Computed values

Q: What does r2SCAN+rVV10 give for BeO6V2 in C2?
A: The formation energy per atom is -2.60 eV/atom.

Q: What does HSE06 give for Au3TaTe4 in P-43m?
A: The theoretical E_g is 1.79 eV.

Q: What does r2SCAN+rVV10 give for Br3ClLi4 in Pm-3m?
A: The total magnetic moment per atom is 0.00 μB/atom.

Task: estimate the r2SCAN+rVV10 result for IO4Sb2Y in P4/mmm.
Answer: total magnetic moment per atom 0.00 μB/atom